DFT results

compound & symmetry & case & theory & remark & γ_surf [J m-2] & experiment \\
\hline
monoclinic Ag6Pd2Pt(100) surface & C2/m & 16.9 Å film & PET-OMat-S (machine-learned potential) & - & 1.10 & - \\
tetragonal As2PdZr(100) surface & P4/nmm & 9.7 Å film & rVV10 & doubtful: it includes the strain energy of another functional's geometry & 1.31 & - \\
ramsdellite O2Ti(100) surface & - & 9.4 Å film & hybrid DFT (HSE06) & doubtful: it includes the strain energy of another functional's geometry & 0.53 & O2Ti (rutile, P42/mnm): mean surface energy = 2.2 J/m² (calorimetry) \\
cubic In2Rh(111) surface & Fm-3m & 14.5 Å film & hybrid DFT (HSE06) & doubtful: it includes the strain energy of another functional's geometry & 0.90 & - \\
tetragonal CuSbTi(001) surface & I4/mmm & 6.7 Å film & hybrid DFT (HSE06) & doubtful: it includes the strain energy of another functional's geometry & 0.91 & - \\
tetragonal C2Hf3N3Zr2(110) surface & I4mm & 6.8 Å film & DFT (r2SCAN) & - & 1.69 & - \\
Ta4Mo & I4/m & (100) surface, 14.6 Å film & DFT (r2SCAN) & - & 3.03 & - \\
tetragonal Mo4TaW5(110) surface & P4/mmm & 8.9 Å film & r²SCAN+rVV10+SOC & doubtful: it includes the strain energy of another functional's geometry & 3.65 & - \\
cubic AgSbSn(110) surface & F-43m & 4.8 Å film & LAK & doubtful: it includes the strain energy of another functional's geometry & 0.28 & - \\
Zr2AlC & R-3m & (11-20) surface, 6.6 Å film & hybrid DFT (HSE06) & doubtful: it includes the strain energy of another functional's geometry & 2.29 & - \\
trigonal Ca2RuZn6(0001) surface & P-3m1 & 5.8 Å film & DFT (r2SCAN) & - & 0.90 & - \\
orthorhombic CGe3Sn2(100) surface & Imm2 & 9.7 Å film & MS0 & doubtful: it includes the strain energy of another functional's geometry & 0.59 & - \\
monoclinic Mo6TaTi2(010) surface & C2/m & 6.6 Å film & PET-MAD-S 1.6 (machine-learned potential) & - & 3.03 & - \\
rhombohedral As5GaIn4(11-20) surface & R3m & 6.4 Å film & PET-OMAD-S (machine-learned potential) & - & 0.55 & - \\
hexagonal Fe3SiW2(10-10) surface & P63/mmc & 8.1 Å film & DFT (r2SCAN) & doubtful & 3.18 & - \\
orthorhombic Co4NiPt3(010) surface & Immm & 3.7 Å film & HISS & doubtful: it includes the strain energy of another functional's geometry & 1.78 & - \\
tetragonal Ca2Cl2CuO2(100) surface & I4/mmm & 3.8 Å film & DFT (PBEsol) & - & 0.66 & - \\
orthorhombic Ni7Pt3(110) surface & Pmm2 & 6.3 Å film & DFT (PBEsol) & - & 2.08 & - \\
cubic Br6Cs2W(110) surface & Fm-3m & 11.2 Å film & DFT (PBEsol) & - & 0.11 & - \\
orthorhombic Cd5S2Se3(100) surface & Imm2 & 4.2 Å film & DFT (PBEsol) & - & 0.31 & - \\
hexagonal AlV3Zn3(0001) surface & P63/m & 10.9 Å film & GAM & doubtful: it includes the strain energy of another functional's geometry & 2.03 & - \\
tetragonal Ba4LaMg5(110) surface & P4/mmm & 11.8 Å film & DFT (PBEsol) & - & 0.52 & - \\
cubic RhSbY(110) surface & F-43m & 9.1 Å film & DFT (PBEsol) & - & 1.17 & - \\
orthorhombic AlLaZn(010) surface & Pnma & 9.3 Å film & HISS & doubtful: it includes the strain energy of another functional's geometry & 1.22 & - \\